First-principles data

Al$_{3}$N$_{4}$Y (Cm) by r2SCAN (remark: without LO-TO splitting) => highest Γ-point phonon frequency 749 1/cm